Computed values

When DB_Si (Ge2O back-bond configuration) near the Si$_{0.75}$Ge$_{0.25}$(001)/SiO$_{2}$/HfO$_{2}$ interface (Si$_{0.75}$Ge$_{0.25}$ at the in-plane lattice constant of Si) (0.4 Å into the Si0.75Ge0.25 from interface 4, the lower (001) face of Si0.75Ge0.25 against SiO2, total charge 0, reaction: Si-H + NH3 → Si-NH2 + H2) is calculated with r2SCAN + harmonic transition-state theory (remark: one path at one site in one model; only H's modes are counted; no tunnelling; not checked against measurements), the factor by which the forward reaction is faster with hydrogen than with deuterium at 125 °C is 5.2 and the factor by which the forward reaction is faster with hydrogen than with deuterium at 400 °C is 2.8.